Simulation summary

Q: What does PBEsol on HSE06 geometries give for the Mn_Ga-In_Ga associate in GaN (charge 0, spin 2, about Cs symmetry, nucleus: Ga with 4 N at 1.94 to 1.96 Å, 3.13 Å from the atom with the most spin, mean of 2 alike) (remark: the isotropic part lacks core polarization)?
A: The ⁶⁹Ga isotropic hyperfine coupling is 13.2 MHz and the ⁶⁹Ga anisotropic hyperfine parameter b (A∥ = a + 2b) is 0.82 MHz.